DFT results

r2SCAN+D3(BJ) gives a sheet of V2Se3 (space group C2/m) (1 layer) (remark: doubtful: the smearing may have much effect on the result) a work function of 5.11 eV.